Simulation summary

Compound; Symmetry; Case; Functional; E_strained − E_unstrained [meV/atom]; Mean biaxial stress (tension positive) [GPa]
CaK2Se2; P-3m1; +0.8% biaxial strain in the (10-10) plane; PBEsol; 0.187; 0.268